TcCs2Cl4I2 (I4/mmm, No. 139), V_Cs× center, 36-atom cell, from the pure elements; MS1 (remark: doubtful: it includes the strain energy of another functional's geometry); formation enthalpy 3.96 eV
LaScAgGa (F-43m), neutral Ag vacancy, 32-atom cell, from the pure elements; BLYP (remark: doubtful: it includes the strain energy of another functional's geometry); formation enthalpy 0.43 eV
Hf4NbCN4 (Cm), neutral Nb-on-Hf antisite (site 4 of 4), 30-atom cell, from the pure elements; optB88-vdW (remark: doubtful: it includes the strain energy of another functional's geometry); formation enthalpy 1.15 eV
Sn3HfO8 (P2, No. 3), Cu_i× center, 24-atom cell, from the pure elements; r2SCAN+D3(BJ); formation enthalpy 4.37 eV